KZnH₃ in R3m
functional: HSE06
theoretical band gap: 3.21 eV

MgPtI6 in R-3
functional: optB86b-vdW
theoretical band gap: 0.38 eV